Calculated properties

HSE06 hybrid DFT run on B3 BeSe, under uniaxial strain of -2.4% in the [111] direction finished: calculated E_gap = 3.27 eV [lab value: unstrained BeSe (F-43m): band gap = 4.0 eV]